Calculated properties

formula, space group, system, method, remark, result
Ca2IrCuN2, Pmmm, -, r2SCAN, doubtful, frequency of the lowest Γ-point optical mode (negative values denote imaginary frequencies) 74.94 cm^-1
ScTiMn4, F-43m, -, AM05, doubtful: it includes the strain energy of another functional's geometry, heat of formation 0.23 eV/atom
MgLa4Ga, P4/mmm, -, PET-MAD-S 1.6 (machine-learned potential), -, V/N 30.9 Å³ per atom
CdZn6S7, R3m, +1.8% shear strain between [11-20] and [0001], HSE06, without LO-TO splitting, highest Γ-point phonon frequency 346 cm^-1